r2SCAN+rVV10 predicts that the reaction SiMe3(NMe2) → SiMe3* + NMe2* (SiMe3(NMe2) = (dimethylamino)trimethylsilane) on clean Cu(100) (1.01 nm² cell) has a Bader atomic charge of the Cu atom taking part in the reaction, at the transition state of 0.05 e, a Bader atomic charge of the Si atom taking part in the reaction, at the transition state of 2.46 e and a Bader atomic charge of the N atom taking part in the reaction, at the transition state of -1.16 e.